HSE06-D3(BJ) gives the band of the O-O stretch of OH bonded to Hf and O (one mode per cell) at the reacting site after the step O-HfCl3* + H2O2 → O-HfCl2(OOH)* + HCl (earlier: HfCl4 binds at O-H and loses Cl as HCl) on OH-terminated α-cristobalite SiO2(101) with 4.9 single Si-OH groups per nm² (cell area 1.6 nm²) (remark: such values missed their lab check in r2SCAN+rVV10; the product may have lower forms) a harmonic wavenumber of 951 cm-1.